First-principles data

1. SnMnTl2Te4 (I-42m), (100) surface plane, 4.2 Å thick: HISS (remark: not the ground state) calculated electronic band gap 1.30 eV
2. AuNiLa2Mg4 (Amm2): MACE-MPA-0 (machine-learned potential) (remark: without LO-TO splitting) highest phonon wavenumber at q = 0 (without LO–TO splitting) 243 cm-1